Simulation summary

Zr8MnNi [C2/m, monoclinic], uniaxial strain ∥ [010]: +1.5%
functional: r²SCAN
volume: 20.5 Å³/atom